Computed values

Calculations on wurtzite AlN with Be on 8.33% of the cation sites and Si on 8.33% of the cation sites (stress-free, one quasi-random Al40Be4Si4N48 cell) with DFT-LDA (remark: the same calculation in r2SCAN+rVV10 missed its lab check) yield an optical permittivity perpendicular to c of 4.50 and an optical permittivity along c of 4.75.